Calculated properties

Compound; System; Theory; Remark; ΔG at 25 °C from the lower to the upper of the two points defining the ωB97M-V barrier [kJ/mol]
aqueous cleavage of the In-O bond of In(OH)2(H2O)-OSn(OH)3 (a cluster model of an oxide of In, Ga, Zn or Sn, such as IGZO or ITO) by F⁻; pathway with the entering group first bound to the metal, at 1 M etchant with 3 more explicit waters; B3LYP-D4/C-PCM; "this method missed its lab check; the metal has fewer neighbors than in many solids, so may react far more easily than its film; the metal may hold too few waters; ωB97M-V's barriers on metals are below measured ones; forms with a further bridge, which can be much lower, were left out"; 34.0